Calculated properties

With DFT-PBE, we obtain for trigonal CeGe2Mg2 (P-3m1, no. 164) a computed minimum direct band gap of 0.35 eV.
With DFT-r2SCAN, we obtain for hexagonal KNbSe6W2 (P-62m, no. 189) a r2SCAN high-frequency relative permittivity of 9.07.
Calculations on tetragonal Fe2Ir (I4/mmm, no. 139) with DFT-r2SCAN yield a net magnetic moment μ of 2.31 Bohr magnetons per atom.
With DFT-r2SCAN, we obtain for rhombohedral O3RaTi (R3m, no. 160) an average volume per atom of 13.9 Å³/atom.
Calculations on K2MgGeS4 (I-4) with DFT-HSE06 yield a computed minimum direct band gap of 4.15 eV.
Calculations on trigonal C2Nb3 (P-3m1, no. 164) with DFT-r2SCAN yield an average volume per atom of 13.1 Å³/atom.
With r2SCAN+rVV10, we obtain for hexagonal GeNa2Pt (P63/mmc, no. 194) a ρ of 6.28 g/cm^3, an E_coh of 3.43 eV/atom and a DOS at the Fermi level of 0.463 per eV per atom.
Calculations on monoclinic Fe3Li4NiO8 (C2/m, no. 12) with DFT-r2SCAN yield a ρ of 4.46 g/cm^3 and an E_coh of 4.76 eV/atom.
Calculations on monoclinic S4SiTl4 (Cc, no. 9) with r2SCAN+rVV10 yield a net magnetic moment μ of 0.00 Bohr magnetons per atom.
Calculations on rhombohedral BO3Tl (R-3c, no. 167) with HSE06 with spin-orbit coupling yield a computed band gap E_g of 2.32 eV.
Calculations on LiOH·3H2O (P63) with r2SCAN+D4 yield an average volume per atom of 7.0 Å³/atom.
With DFT-r2SCAN, we obtain for tetragonal As2CoFeFr (P4/nmm, no. 129) an E_f of -0.32 eV/atom.
Calculations on trigonal AgLuTe2 (P3m1, no. 156) with DFT-HSE06 yield a computed band gap E_g of 1.86 eV.
Calculations on monoclinic Ag2CaLu2S5 (Cm, no. 8) with DFT-HSE06 yield a computed minimum direct band gap of 3.27 eV.
With DFT-r2SCAN, we obtain for Cs2Ti2Si2O9 (P-3m1) an E_f of -2.93 eV/atom.
With DFT-HSE06, we obtain for orthorhombic MoO4Zn2 (Imm2, no. 44) a computed band gap E_g of 1.58 eV.
With r2SCAN+rVV10, we obtain for rhombohedral Li2NaP3Zn3 (R3m, no. 160) (spin-restricted) an average volume per atom of 15.8 Å³/atom.
Calculations on tetragonal Cl6Cs2CuPb (I4/mmm, no. 139) with r2SCAN+rVV10 yield a modulus of rigidity (G) of 12 GPa and a modulus of elasticity in tension of 31 GPa.
With DFT-r2SCAN, we obtain for tetragonal Co2LuSi2 (I4/mmm, no. 139) a modulus of rigidity (G) of 111 GPa and a modulus of elasticity in tension of 272 GPa.
Calculations on YPt2Al (Pnma) with DFT-r2SCAN yield an average volume per atom of 18.5 Å³/atom.
With DFT-r2SCAN, we obtain for monoclinic AsRbSb (C2/m, no. 12) a r2SCAN high-frequency relative permittivity of 7.73.
With DFT-r2SCAN, we obtain for rhombohedral F6LiPt (R-3, no. 148) an average volume per atom of 12.0 Å³/atom.
With DFT-r2SCAN, we obtain for tetragonal AgNa2O4P (I-42m, no. 121) a net magnetic moment μ of 0.00 Bohr magnetons per atom.
With DFT-r2SCAN, we obtain for tetragonal CuPt2Ta (I4/mmm, no. 139) a net magnetic moment μ of 0.00 Bohr magnetons per atom.